{"formula": "V_O with 2 N substituting for 2 adjacent O, near the amorphous Al₂O₃/amorphous InGaZn₄O₇ interface", "case": "depth in a-Al₂O₃ = 0.2 Å, relative to interface 1", "xc": "HSE06", "remark": "one site in one model; a nearby site is lower; a lower state of another sort isn't counted; a lower structure may be missing; includes a wider rearrangement of the stack; not checked against measurements", "passivation reaction energy (negative if exothermic) exchanging atoms with N2 molecules and O2 molecules (Fermi level at mid-gap of amorphous InGaZn4O7) [eV]": 8.05}
{"formula": "an O vacancy with 2 N in place of 2 O beside it near the interface of amorphous HfO2 on amorphous In2O3", "case": "0.6 Å into the amorphous In2O3 from interface 1", "xc": "r²SCAN", "remark": "one site in one model; a lower structure may be missing; the defect moves or rebonds away from this site; an unsure charge correction; not checked against measurements", "passivation reaction energy (negative if exothermic) exchanging atoms with N2 molecules and O2 molecules (Fermi level at mid-gap of amorphous In2O3) [eV]": 5.77}
{"formula": "V_O with 2 N substituting for 2 adjacent O, near the amorphous Al₂O₃/amorphous In₃GaZn₂O₈ interface", "case": "depth in a-Al₂O₃ = 0.4 Å, relative to interface 1", "xc": "HSE06", "remark": "one site in one model; a lower structure may be missing; not checked against measurements", "passivation reaction energy (negative if exothermic) exchanging atoms with N2 molecules and O2 molecules (Fermi level at mid-gap of amorphous In3GaZn2O8) [eV]": 9.65}
{"formula": "vacant O site with 2 of the surrounding O atoms replaced by 2 N near the SiO₂/InGaZnO₄ interface (both amorphous, model 2)", "case": "depth in a-InGaZnO₄ = 3.2 Å, relative to interface 1", "xc": "HISS", "remark": "one site in one model; a nearby site is lower; a lower state of another sort isn't counted; a lower structure may be missing; the defect moves or rebonds away from this site; includes a wider rearrangement of the stack; an unsure charge correction; not checked against measurements", "passivation reaction energy (negative if exothermic) exchanging atoms with N2 molecules and O2 molecules (Fermi level at mid-gap of amorphous InGaZnO4) [eV]": 2.94}